First-principles data

## Bi4Mg4CaBa in Cmme, lattice parameters set to BaCaMg4Sb4 values
HSE06 results
theoretical bandgap energy: 0.26 eV

## neptunium diantimonide in P4/nmm
LDA results
remark: not the ground state
ΔEf: -0.02 eV atom⁻¹